First-principles data

rev-vdW-DF2 gives solid Ti(C7H7)(C5H5) (C7H7 has SMILES C1=CC=C[CH-]C=C1) (molecular crystal, space group Pnma, 4 formula units per primitive cell, hypothetical packing copied from the Zr analogue) (remark: this method missed its lab check on differences between like compounds) a change in zero-point energy on sublimation of -3.2 kJ/mol. rev-vdW-DF2 gives the sublimation 1/2 Cu2(C10H21N2)2(s) → CuC10H21N2(g) (C10H21N2 has SMILES CCC(C)N=C(C)[N-]C(C)CC) (molecular solid with C2/c symmetry, 2-formula-unit primitive cell, idealized ordered version of a disordered crystal) (remark: this method missed its lab check on differences between like compounds; the crystal's structure is less sure, from a coarse mesh) a change in zero-point energy on sublimation of -6.8 kJ/mol. rev-vdW-DF2 gives solid Al(iPr-amd)3 (molecular crystal, space group R3, 1 formula unit per primitive cell, hypothetical packing copied from the In analogue, an ordered model of a disordered crystal) (remark: this method missed its lab check on differences between like compounds) a change in zero-point energy on sublimation of -3.4 kJ/mol. rev-vdW-DF2 gives the sublimation of 2 CdCl2(s) to Cd2Cl4(g) (layered structure, space group R-3m, 1 formula unit per primitive cell) (remark: this method missed its lab check on differences between like compounds) a change in zero-point energy on sublimation of -3.4 kJ/mol. rev-vdW-DF2 gives the sublimation of 1/2 mol of solid Ta2I10 to give 1 mol of gaseous TaI5 (molecular crystal (hypothetical), prototype: Nb analogue, space group: P-1, f.u. per primitive cell: 1) (remark: this method missed its lab check on differences between like compounds) a change in zero-point energy on sublimation of -1.4 kJ/mol. rev-vdW-DF2 predicts that solid Ni(C6H14PSe2)2 (C6H14PSe2 has SMILES CC(C)P(=[Se])([Se-])C(C)C) (molecular solid, space group: P21/c, formula units per primitive cell: 2) (remark: this method missed its lab check on differences between like compounds) has a change in zero-point energy on sublimation of -2.5 kJ/mol. rev-vdW-DF2 gives the sublimation 1/2 Al2(C2H6NO)2(Et)4(s) → AlC6H16NO(g) (C2H6NO has SMILES NCC[O-]) (molecular solid, space group: P21/c, formula units per primitive cell: 2) (remark: this method missed its lab check on differences between like compounds) a change in zero-point energy on sublimation of -6.0 kJ/mol. rev-vdW-DF2 predicts that the sublimation of 2 HfCl4(s) to Hf2Cl8(g) (chain structure, P2/c, Z = 2 (primitive cell)) (remark: this method missed its lab check on differences between like compounds) has a change in zero-point energy on sublimation of -3.6 kJ/mol. rev-vdW-DF2 predicts that the sublimation 2 HfI4(s) → Hf2I8(g) (chain structure, space group C2/c, 4 formula units per primitive cell) (remark: this method missed its lab check on differences between like compounds) has a change in zero-point energy on sublimation of -1.8 kJ/mol. rev-vdW-DF2 predicts that the sublimation 1/4 Cu4(C3H9O3P)4(O2CCF3)4(s) → CuC5F3H9O5P(g) (C3H9O3P has SMILES COP(OC)OC) (molecular solid with P-1 symmetry, 2-formula-unit primitive cell, idealized ordered version of a disordered crystal) (remark: this method missed its lab check on differences between like compounds) has a change in zero-point energy on sublimation of -3.6 kJ/mol. rev-vdW-DF2 predicts that solid W(C5H5)(CF3)(CO)3 (CF3 has SMILES F[C-](F)F) (molecular crystal, space group P1, 1 formula unit per primitive cell, hypothetical packing copied from the Mo analogue) (remark: this method missed its lab check on differences between like compounds) has a change in zero-point energy on sublimation of -2.4 kJ/mol. rev-vdW-DF2 predicts that the sublimation Ga2(NMe2)4(Me)2(s) → Ga2(NMe2)4(Me)2(g) (molecular solid with P21/c symmetry, 4-formula-unit primitive cell, idealized ordered version of a disordered crystal) (remark: this method missed its lab check on differences between like compounds) has a change in zero-point energy on sublimation of -2.8 kJ/mol. rev-vdW-DF2 gives TiBr4 (solid) (molecular crystal, space group Pa-3, 8 formula units per primitive cell) (remark: this method missed its lab check on differences between like compounds) a change in zero-point energy on sublimation of -1.3 kJ/mol. rev-vdW-DF2 predicts that Ti(C7H13BN)Cl3 (solid) (molecular crystal, P21, Z = 2 (primitive cell)) (remark: this method missed its lab check on differences between like compounds) has a change in zero-point energy on sublimation of -1.8 kJ/mol. rev-vdW-DF2 predicts that SnBr4 (solid) (molecular solid, space group: P21/c, formula units per primitive cell: 4) (remark: this method missed its lab check on differences between like compounds) has a change in zero-point energy on sublimation of -1.2 kJ/mol. rev-vdW-DF2 gives Ti(C5H5)Cl3 (solid) (molecular solid, space group: P21/m, formula units per primitive cell: 2) (remark: this method missed its lab check on differences between like compounds) a change in zero-point energy on sublimation of -2.0 kJ/mol. rev-vdW-DF2 predicts that solid Al(thf)Cl3 (molecular crystal, space group P21, hypothetical packing copied from the Ga analogue) (remark: this method missed its lab check on differences between like compounds) has a change in zero-point energy on sublimation of -1.9 kJ/mol.